Simulation summary

We ran DFT (PBE) on P substituting for C (site 4 of 4) in ZrTa6C7 (C2/m) (1 in 21) and found that its electronic density of states near the Fermi level (within about 0.4 eV) is 0.311 states/eV per atom.
When MgCuSn (F-43m) is calculated with LAK, the electronic density of states near the Fermi level (within about 0.4 eV) is 0.317 states/eV per atom.
We ran r2SCAN+SOC on Ag5 O6 Pb2 (P-31m, #162) and found that its electronic density of states near the Fermi level (within about 0.4 eV) is 0.097 states/eV per atom.
When Hg substituting for Ag in Li4AgInSn2 (R-3m) (1 in 4) is calculated with DFT (PBEsol), the electronic density of states near the Fermi level (within about 0.4 eV) is 0.278 states/eV per atom.
We ran DFT (PBE) on Ga at the Si position (Ga_{Si}) in As1 Ni1 Si1 (F-43m, #216) (1 of 8 replaced) and found that its electronic density of states near the Fermi level (within about 0.4 eV) is 0.525 states/eV per atom.
We ran PW91 on Cu2 Ru4 Ta3 Ti3 (P-3m1, #164) and found that its electronic density of states near the Fermi level (within about 0.4 eV) is 0.616 states/eV per atom.
When ordered Ba0.5Sr0.5TaO3 (P4/mmm, #123) is calculated with DFT (PBEsol), the electronic density of states near the Fermi level (within about 0.4 eV) is 0.242 states/eV per atom.
We ran DFT (PBEsol) on MnP-type nickel monosilicide and found that its electronic density of states near the Fermi level (within about 0.4 eV) is 0.267 states/eV per atom.
We ran rev-vdW-DF2 on NbW3Se3S5 (Pm) and found that its electronic density of states near the Fermi level (within about 0.4 eV) is 0.379 states/eV per atom.
When Sb substituting for Si in LaRu3Si2 (P6/mmm) (8.33% Sb) is calculated with DFT (PBE), the electronic density of states near the Fermi level (within about 0.4 eV) is 0.759 states/eV per atom.
We ran DFT (PBE) on Ag2 Bi1 Ca4 Pb1 (R-3m, #166) (remark: doubtful) and found that its electronic density of states near the Fermi level (within about 0.4 eV) is 0.316 states/eV per atom.
We ran rev-vdW-DF2 on NbWSe3Te (P3m1) (under -1% of biaxial strain in the (0001) plane) and found that its electronic density of states near the Fermi level (within about 0.4 eV) is 0.464 states/eV per atom.
When Au at the Pd position (Au_{Pd}) in hexagonal palladium monotelluride (1 of 16 replaced) is calculated with DFT (PBEsol), the electronic density of states near the Fermi level (within about 0.4 eV) is 0.497 states/eV per atom.
When Cu at the Fe position (Cu_{Fe}) (8-fold site) in Co2 Fe3 Ni1 (P4/mmm, #123) (biaxial ε∥ = -3% on (001), 16.7% Cu) is calculated with DFT (PBE), the electronic density of states near the Fermi level (within about 0.4 eV) is 0.944 states/eV per atom, the spin polarisation of the electronic states near the Fermi level is -62.33 %, the net spin magnetisation per cell is 21.55 μB and the highest spin magnetic moment among all atomic sites is 2.760 μB.
We ran SCAN on Sb substituting for Sn in SnSiGe2 (P3m1) (1 in 9) and found that its electronic density of states near the Fermi level (within about 0.4 eV) is 0.119 states/eV per atom.
When Ru1 Si2 (Fm-3m, #225) is calculated with r2SCAN meta-GGA (remark: doubtful), the electronic density of states near the Fermi level (within about 0.4 eV) is 0.596 states/eV per atom.
We ran r2SCAN+rVV10 on a neutral Mo-on-S antisite (site 4 of 4) in Nb2WMoS8 (Pmm2) (24-atom cell) and found that its electronic density of states near the Fermi level (within about 0.4 eV) is 0.432 states/eV per atom.
We ran DFT (PBEsol) on a neutral vacant Se site (Va_{Se}) (4-fold site) in Se4 Ti3 (P63/m, #176) (28-atom supercell) and found that its electronic density of states near the Fermi level (within about 0.4 eV) is 0.679 states/eV per atom.
When P at the C position (P_{C}) in C2 Nb1 Ti1 (R-3m, #166) (1 of 14 replaced) is calculated with r2SCAN meta-GGA, the electronic density of states near the Fermi level (within about 0.4 eV) is 0.322 states/eV per atom.
We ran r2SCAN+D3(BJ) on Sn2S3Te (P3m1) and found that its electronic density of states near the Fermi level (within about 0.4 eV) is 0.195 states/eV per atom.
When Nb at the W position (Nb_{W}) (next to 10 Si) in ordered WGe0.5Si1.5 (Cmmm, #65) (1 of 8 replaced) is calculated with r2SCAN meta-GGA, the electronic density of states near the Fermi level (within about 0.4 eV) is 0.177 states/eV per atom.
We ran vdW-DF-cx on S at the C position (S_{C}) in Zr2AlC MAX phase (P63/mmc, #194) (1 of 8 replaced) and found that its electronic density of states near the Fermi level (within about 0.4 eV) is 0.423 states/eV per atom.
When Ge1 Si3 Ta1 W1 (Amm2, #38) is calculated with rev-vdW-DF2, the electronic density of states near the Fermi level (within about 0.4 eV) is 0.261 states/eV per atom.
We ran r2SCAN meta-GGA on L12 ThRh3 and found that its electronic density of states near the Fermi level (within about 0.4 eV) is 0.890 states/eV per atom.
When a nanosheet of Mo1 Se1 Te3 Ti1 is calculated with revPBE, the electronic density of states near the Fermi level (within about 0.4 eV) is 0.643 states/eV per atom.
We ran r2SCAN meta-GGA on C at the N position (C_{N}) (next to 4 Nb and 2 Ti) in N2 Nb1 Ti1 (Pmm2, #25) (C doping level: 25%) and found that its electronic density of states near the Fermi level (within about 0.4 eV) is 0.627 states/eV per atom.
When a neutral vacant O site (Va_{O}) (next to 2 Nb and 1 W) in Hf1 Nb1 O8 W2 (P2/m, #10) (24-atom supercell) is calculated with DFT (PBEsol), the electronic density of states near the Fermi level (within about 0.4 eV) is 0.363 states/eV per atom.
When a neutral vacant Ta site (Va_{Ta}) in B4 Ta1 Ti1 (P6/mmm, #191) (24-atom supercell) is calculated with r2SCAN meta-GGA, the electronic density of states near the Fermi level (within about 0.4 eV) is 0.152 states/eV per atom.
We ran r2SCAN+SOC on a neutral native N interstitial (N_{i}) in N1 Nb1 Ta1 (P4/nmm, #129) (24-atom supercell) and found that its electronic density of states near the Fermi level (within about 0.4 eV) is 0.437 states/eV per atom.
When Ge at the As position (Ge_{As}) in As1 In2 N1 (P-4m2, #115) (1 of 8 replaced) is calculated with DFT (PBE), the electronic density of states near the Fermi level (within about 0.4 eV) is 0.249 states/eV per atom.
We ran r2SCAN meta-GGA on a neutral S vacancy (site 4 of 6) in TaWMoS6 (Cm) (27-atom cell) (remark: doubtful) and found that its electronic density of states near the Fermi level (within about 0.4 eV) is 0.308 states/eV per atom.
We ran rev-vdW-DF2 on P substituting for Sn in α-Sn (Fd-3m) (1 in 32) and found that its electronic density of states near the Fermi level (within about 0.4 eV) is 0.143 states/eV per atom.